Computed values

orthorhombic BeMg3Se2Te2 [#25]
functional: HSE12s
calculated band-gap energy: 2.9 eV

orthorhombic MgCaO2 [#59]
functional: r2SCANh
calculated band-gap energy: 5.9 eV

orthorhombic W3Zn2CdGe6 [#69]
functional: DFT (PBEsol)
electronic DOS in a window of about ±0.4 eV centered on the Fermi energy: 0.625 states/eV per atom

Cs2LiTlCl6 [Fm-3m], +1.5% biaxial strain in the (001) plane, other dimensions held
functional: HISS
calculated lowest direct bandgap: 3.392 eV

rhombohedral Na3Sc2AlSb3H3 [#146]
functional: HSE06 hybrid DFT
mean atomic volume: 22 Å^3/atom

tetragonal ScTiNbAu [#99]
functional: AM05
electronic DOS in a window of about ±0.2 eV centered on the Fermi energy: 1.182 states/eV per atom

tetragonal K4GaI5 [#79]
functional: AM05
calculated band-gap energy: 3.0 eV

CsCl-type LiAu [Pm-3m], 1 + 1 superlattice
functional: PET-OMAD-S (machine-learned potential)
mean atomic volume: 14 Å^3/atom

MgIn2P2 [P63/mmc]
functional: r2SCAN meta-GGA
mean atomic volume: 23 Å^3/atom

WAg5 [R32]
functional: SOGGA
minimum optical phonon frequency ω_min at the Γ point (imaginary modes negative): 68.60 cm-1

monoclinic Ga2Si2O7 [#12]
functional: r2SCAN meta-GGA
mass per unit volume: 4.459 g cm⁻³
average nearest-neighbor distance: 1.676 Å
lattice parameter a: 6.263 Å
unit-cell parameter b: 8.101 Å
length of lattice vector c: 4.669 Å
cell angle beta (conventional cell): 104.7 deg

hexagonal CeHI2 [#194]
functional: rVV10+SOC
calculated band-gap energy: 0.0 eV

rhombohedral CaIn2SnO6 [#146]
functional: HISS
calculated lowest direct bandgap: 4.564 eV

tetragonal Zr3V2Zn [#123]
functional: HSE06 hybrid DFT
remark: not the ground state; doubtful: it relaxed to a cell whose proportions differ from the given one's by over 8%
stiffness matrix element C33: 170.2 GPa
stiffness matrix element C44: 38.55 GPa
ν_H: 0.324
longitudinal wave velocity of the polycrystalline aggregate: 5.130 km/s
v_t (polycrystal): 2.620 km/s
Debye temperature from elastic wave velocities: 329.7 K

orthorhombic Ca3Ni2O5 [#71]
functional: r2SCAN-L
net magnetization: 0.0 Bohr magnetons per atom

tetragonal YScSbAsO8 [#119]
functional: r2SCAN meta-GGA
remark: doubtful
harmonic mean of the directional hole effective masses: 1.775 m₀

cubic VCu7 [#225]
functional: HSE06 hybrid DFT
electronic DOS in a window of about ±0.2 eV centered on the Fermi energy: 0.324 states/eV per atom
spin polarization near E_F: -8.26 %
G_Hill: 44.82 GPa
VRH Young's modulus: 119.5 GPa
stiffness matrix element C11: 147.4 GPa
stiffness matrix element C12: 104.6 GPa

rhombohedral ordered Mg0.5Cd0.25Zn0.25S [#160]
functional: DFT (PBEsol)
remark: without LO-TO splitting
highest optical phonon frequency at Γ: 396 cm-1

trigonal SrPb2Te3 [#164]
functional: PET-MAD-S 1.6 (machine-learned potential)
remark: without LO-TO splitting
highest optical phonon frequency at Γ: 137 cm-1

orthorhombic TiNb2Si6 [#21]
functional: r2SCAN meta-GGA
lattice parameter a: 4.758 Å
unit-cell parameter b: 8.271 Å
length of lattice vector c: 6.574 Å
mass per unit volume: 5.164 g cm⁻³
average nearest-neighbor distance: 2.564 Å

orthorhombic Li2SiSe3 [#44], on the lattice of Li2GeSe3
functional: HSE06 hybrid DFT
calculated band-gap energy: 1.7 eV

orthorhombic NbPtSi [#62]
functional: DFT (PBEsol)
Debye temperature from elastic wave velocities: 383.4 K

monoclinic PbZnCd2Se2Te2 [#8]
functional: DFT (PBEsol)
formation enthalpy: -0.4 eV/atom

orthorhombic ordered Sn0.25Si0.75O2 [#65], on the lattice of GeSi3O8
functional: DD-r2SCANH
calculated band-gap energy: 8.3 eV